Formula & Symmetry & Case & measured & Method & Remark & Result \\
\hline
In2Ga3As3P2 & R3m & - & - & PET-OMat-S (machine-learned potential) & - & cell volume per atom 24.9 Å3/atom \\
tetragonal ordered Zr$_{0.5}$Ti$_{0.5}$Au$_{4}$ & P4/m, tetragonal & - & - & N12 & doubtful & DOS near E$_{F}$ (about ±0.2 eV) 0.576 states/eV per atom \\
La2ZnO2 & I4/mmm & - & - & DFT-HSE06 & - & elastic stiffness c33 84.38 GPa; elastic stiffness c44 9.17 GPa; Voigt-Reuss-Hill Poisson ratio ν$_{VRH}$ 0.324; polycrystalline longitudinal sound velocity 3.969 km s⁻¹; polycrystalline shear wave velocity 2.025 km s⁻¹; θ$_{D}$ from the mean sound velocity 240.8 K \\
trigonal indium gallium aluminum nitride (In$_{3}$GaAl$_{2}$N$_{6}$) & P3m1, trigonal & -1.2% biaxial strain in the (0001) plane & - & PET-OMAD-S (machine-learned potential) & - & lowest optical-branch frequency at the BZ center (negative for an imaginary mode) 50.03 1/cm \\
trigonal titanium zirconium tantalum sulfide (TiZrTaS$_{6}$) & P3m1, trigonal & - & - & BEEF-vdW & doubtful: it relaxed to a cell whose proportions differ from the given one's by over 8% & ΔH$_{f}$ -1.32 eV atom⁻¹ \\
triclinic RbAsCl$_{3}$F & P1, triclinic & -1.5% biaxial strain in the (001) plane & - & SevenNet-l3i5 (machine-learned potential) & doubtful: it relaxed to a cell whose proportions differ from the given one's by over 8% & E$_{strain}$ 0.543 meV per atom; half-trace of the in-plane stress tensor (compression negative) -0.192 GPa \\
tetragonal sodium silver chloride (NaAg$_{4}$Cl$_{5}$) & I4/mmm, tetragonal & - & - & MVS & - & directional harmonic mean hole mass ⟨1/m$_{h}$*⟩⁻¹ 0.876 m0 \\
tetragonal ordered CuGa$_{0.5}$Al$_{0.5}$Se$_{2}$ & I$\bar{4}$, tetragonal & +3.6% shear strain between [110] and [001] & - & DFT-r2SCAN & without LO-TO splitting & top zone-centre optical mode 354 1/cm \\
chalcopyrite CuGaS$_{2}$ & I$\bar{4}$2d, tetragonal & - & a = 5.35, c = 10.46 Å (chalcopyrite, 298 K), density 4.35 g/cm³ (gallite, calculated from X-ray cell) & DFT-HSE06 & - & lattice constant a 5.365 Å; lattice parameter c 10.53 Å; mass per unit volume 4.324 g/cm³; average nearest-neighbor distance ⟨d$_{NN}$⟩ 2.301 Å; d$_{min}$(S–first shell) 2.293 Å \\
hexagonal Y$_{3}$PdNiCuAl$_{3}$ & P$\bar{6}$, hexagonal & - & - & DFT-PBEsol & - & lowest optical-branch frequency at the BZ center (negative for an imaginary mode) 109.3 1/cm; phonon-limited in-plane resistivity ρ$_{ab}$ at 300 K 51.88 μΩ·cm; phonon-induced electrical resistivity in the c direction at 300 K 27.42 μΩ·cm; total EPC strength λ 0.401; electronic mean free path ℓ at 300 K 4.130 nm \\
TiRhCu2Al8 & P422 & - & - & r²SCAN+D3(BJ)-ATM & - & cell volume per atom 15.3 Å3/atom \\
cubic ordered Mo$_{0.75}$W$_{0.25}$ & Fm$\bar{3}$m, cubic & - & - & DFT (LDA) & - & cell volume per atom 15.2 Å3/atom \\
rhombohedral ordered Sc$_{0.4}$In$_{0.4}$Al$_{0.2}$N & R3m, rhombohedral & - & - & DFT-r2SCAN & - & cell volume per atom 11.3 Å3/atom \\
trigonal Al$_{6}$N$_{5}$P & P31m, trigonal & -2.4% biaxial strain in the (0001) plane & - & PET-OMAD-S (machine-learned potential) & - & Tr(κ$_{L}$)/3 at 300 K 77.03 W/(m·K); κ$_{lat}$ ⊥ c at 300 K 74.31 W/(m·K); c-axis phonon thermal conductivity κ$_{ph}$ at T = 300 K 82.45 W/(m·K); mean κ$_{lat}$ of the monoisotopic crystal at T = 300 K 77.06 W/(m·K) \\
Sr2MgAu & Amm2 & - & - & DFT-PBEsol & - & cell volume per atom 32.3 Å3/atom \\
ZrSn7O16 & P1 & - & - & rigid-ion Morse (force field) & - & cell volume per atom 11.1 Å3/atom \\